Simulation summary

Formula & Space group & Case & Theory & Remark & Result \\
\hline
ZnBr2 & I41/acd, no. 142 & Br interstitial (Br_i) & HSE06 & - & transition level ε(1+/0) measured from the VBM 1.92 eV; transition level ε(1+/0) measured down from the CBM 2.59 eV; transition level ε(0/1-) measured from the VBM 2.13 eV; transition level ε(0/1-) measured down from the CBM 2.39 eV \\
GaVO4 & C2/m & F on O's site, site 4i at 0.37 0 0.3 & HSE06 & further charges may be stable & transition level ε(1+/0) measured from the VBM 2.56 eV; transition level ε(1+/0) measured down from the CBM 1.15 eV \\
orthorhombic Ca2Ge & - & As substitutional on Ge (As_Ge) & r²SCAN with HSE06 band edges & - & transition level ε(1+/0) measured from the VBM 0.73 eV; transition level ε(1+/0) measured down from the CBM 0.01 eV \\
β-Ga2O3 & C2/m, no. 12 & Be–Zn complex (Be_Ga–Zn_Ga) & HSE06 & the host may rearrange around Be_Ga–Zn_Ga(+2); the host may rearrange around Be_Ga–Zn_Ga(+1) & transition level ε(2+/1+) measured from the VBM 0.43 eV; transition level ε(2+/1+) measured down from the CBM 3.75 eV \\
AgMg2GaS4 & I-42m & Mn on Mg's site & DD-RSH-CAM & - & transition level ε(1+/0) measured from the VBM 0.09 eV; transition level ε(1+/0) measured down from the CBM 4.02 eV \\
MgSnSb2 & I-42d & C on Sb's site & HSE06 & - & transition level ε(0/1-) measured from the VBM 0.02 eV; transition level ε(0/1-) measured down from the CBM 1.00 eV \\
β-Ca3N2 & - & Tb substitutional on Ca (Tb_Ca) & HSE06 & further charges may be stable; 4f levels left out & transition level ε(1+/0) measured from the VBM 1.70 eV; transition level ε(1+/0) measured down from the CBM 0.02 eV \\
zinc-blende GaP & - & O–S complex (O_P–S_P) & r2SCAN & the host may rearrange around O_P–S_P(0) & transition level ε(2+/0) measured from the VBM 0.55 eV \\
Zn2AlO2N & Cmc21, no. 36 & C substitutional on O (C_O) & r²SCAN with HSE06 band edges & further charges may be stable & transition level ε(4+/3+) measured from the VBM 1.09 eV; transition level ε(4+/3+) measured down from the CBM 2.22 eV; transition level ε(3+/0) measured from the VBM 1.41 eV; transition level ε(3+/0) measured down from the CBM 1.90 eV; transition level ε(0/1-) measured from the VBM 2.26 eV; transition level ε(0/1-) measured down from the CBM 1.05 eV \\
double perovskite Sr2ScSbO6 & P21/c, no. 14 & W substitutional on Sb (W_Sb) & r²SCAN with HSE06 band edges & further charges may be stable & transition level ε(0/1-) measured from the VBM 4.52 eV; transition level ε(0/1-) measured down from the CBM 1.19 eV \\
Ge7Si25 & P1 & N on Ge's site, site 1a at 0.87 0.37 0.75 & HSE06 & further charges may be stable & transition level ε(1+/1-) measured from the VBM 0.54 eV; transition level ε(1+/1-) measured down from the CBM 0.52 eV \\
CsSb(PO4)2 & P-3 & Cs vacancy & r²SCAN with HSE06 band edges & further charges may be stable & transition level ε(0/1-) measured from the VBM 1.77 eV; transition level ε(0/1-) measured down from the CBM 3.47 eV \\